First-principles data

We ran r2SCAN+rVV10 on HfNiBi (Pmma) and found that its layer thickness z_max − z_min from atomic coordinates is 6.79 Å, its bulk interlayer spacing is 10.08 Å and its closest atomic contact between neighboring layers is 3.83 Å.

We ran r2SCAN on the (110) facet of Mg5Pd10Si16 (F-43m) (outermost layer Mg3Pd4Si4, subsurface 4 Si) and found that its WF is 4.5 eV.

We ran HSE06 on the (101) facet of AgCuIn2Te4 (I-4) (outermost layer Te, subsurface In, Te and In, from the bulk band edges) and found that its valence band maximum below the vacuum level is 5.3 eV.

We ran r2SCAN on a randomly substituted solid solution of Ba(MgxAg1−x)2Ge2 (x = 0.75) (I4/mmm) and found that its atomic volume is 24 Å3/atom.

When Sn migration by the interstitial mechanism in CaF2 (Fm-3m) (fluorite-type, charge +2) is calculated with r2SCAN (remark: r2SCAN's barrier changed by -0.37 eV from the smaller supercell to the larger, so it may not be converged in the cell's size), the E_m (3D) is 2.67 eV.

We ran r2SCAN on the (103) facet of BaMn2P2 (I4/mmm) (outermost layer Mn, subsurface P) and found that its change in distance of the outermost Mn atoms from the slab midplane on relaxation is -0.15 Å.

When the (10-12) facet of quartz-type BAsO4 (P3121) (outermost layer O, subsurface O and BAsO4, from the bulk band edges) is calculated with r2SCAN, the valence band maximum below the vacuum level is 10.3 eV.

We ran HSE06 on C on Ga's site next to Cd on Ga's site in wurtzite GaN (P63mc) and found that its net magnetic moment of the defect with charge +1 is 1 μ_B and its net magnetic moment of the defect with charge 0 is 0 μ_B.

We ran HSE06 on the C_O-K_i associate in alpha-quartz SiO2 (P3221) (remark: C_O–K_i(+3) may not be converged; the host may rearrange around C_O–K_i(+3)) and found that its binding energy E_b (isolated defects minus complex) for (C_O-K_i)³⁺ formed from C_O²⁺ + K_i⁺ is -1.11 eV.

We ran r2SCAN+rVV10 on Na2PdCl6 (R-3) and found that its atomic volume is 23 Å3/atom.

We ran r2SCAN with HSE06 band edges on V_As in MgGa2SiAs4 (I-42m) and found that its zero-phonon line for hole capture in charge state 0 is 0.85 eV, its reorganisation energy λ for hole capture by a centre of charge 0 is 0.41 eV, its avg. phonon energy (h⁺ capture at q = 0) is 16 meV, its lower limit of the Huang-Rhys parameter for hole capture at q = 0 is 26.5, its classical energy barrier for hole capture by multiphonon emission at charge 0 is 0.12 eV and its emission maximum assuming radiative hole capture by a center of charge 0 is 0.44 eV.

When Al vacancy in Al2TeSe2 (I41md) (in the growth that favours it most) is calculated with r2SCAN+rVV10 with HSE06 band edges, the defect formation energy ΔH_D,q (q = +3, E_F = E_V) is 2.61 eV, the defect formation energy ΔH_D,q (q = +2, E_F = E_V) is 2.05 eV, the defect formation energy ΔH_D,q (q = +1, E_F = E_V) is 1.73 eV, the defect formation energy ΔH_D,q (q = 0, E_F = E_V) is 2.34 eV, the defect formation energy ΔH_D,q (q = -1, E_F = E_V) is 3.22 eV and the defect formation energy ΔH_D,q (q = -2, E_F = E_V) is 5.21 eV.

We ran HSE06 on V_Y-mediated Mg_Y diffusion in bixbyite Y2O3 (q=-4) (remark: The guest and the vacancy have formal charges of one sign, so they may repel, and be kept together only by the definition; this method missed its lab check) and found that its E_m (3D) is 2.42 eV.

When interstitial H in corundum-type Mg4Ta2O9 (P-3c1) (in the growth that favours it most) is calculated with r2SCAN with HSE06 band edges, the formation energy ΔE_f with the Fermi level at the center of the bandgap is 0.94 eV.

When the (010) facet of KNaGeO3 (Pna21) (outermost layer K, subsurface O) is calculated with r2SCAN, the change in distance of the outermost K atoms from the slab midplane on relaxation is 0.06 Å.

We ran r2SCAN+rVV10 with HSE06 band edges on H_i in YSbSe3 (P21/m) (in the growth regime where the defect forms most readily) and found that its defect formation energy ΔH_D,q (q = +1, E_F = E_V) is 0.88 eV, its defect formation energy ΔH_D,q (q = 0, E_F = E_V) is 1.82 eV and its defect formation energy ΔH_D,q (q = -1, E_F = E_V) is 2.30 eV.

We ran r2SCAN+rVV10 on the (011) facet of YMgInTe3 (Cmcm) (outermost layer Mg, subsurface Te) and found that its computed surface band gap is 1.23 eV.

We ran r2SCAN+rVV10 on Sr3In2Bi4 (C2/c) and found that its density of states at the Fermi energy including spin-orbit interaction is 0.03 per eV per atom.

We ran r2SCAN on the (0001) surface of D024 TiPd3 (P63/mmc) (ending in TiPd3 over TiPd3) and found that its WF is 4.9 eV.

We ran r2SCAN with HSE06 band edges on Nb_Mo in orthorhombic Sc2Mo3O12 (crystallographic site 8d, x/a = 0.14, y/b = 0.4, z/c = 0.38) (remark: further charges may be stable) and found that its (2+/−) defect level above the top of the valence band is 1.38 eV and its (2+/−) defect level below the bottom of the conduction band is 3.76 eV.

We ran r2SCAN on a self-localized electron in Rb2In2(Te4O10)(TeO3)2 (P-1) and found that its self-trapping energy is 0.76 eV, its E_c − E_t is 2.16 eV, its energy cost of the lattice distortion is 1.40 eV and its barrier height for site-to-site hopping is 0.11 eV.

We ran r2SCAN on the (10-10) facet of ZnFeIrO6 (P-31c) (outermost layer FeO2 (out of FeIrO4), subsurface IrO2 (out of FeIrO4) and Zn2O4) and found that its half the trace of the surface stress tensor (tensile positive) is -0.3 N/m.

We ran DD-RSH-CAM on O_F in Y(CN2)F (P21/m) (remark: further charges may be stable) and found that its acceptor ionization energy (0/−) is 1.43 eV and its (0/−) defect level below the bottom of the conduction band is 4.30 eV.

When YTi2O5 (Pmmn) is calculated with r2SCAN+U, the atomic volume is 13 Å3/atom.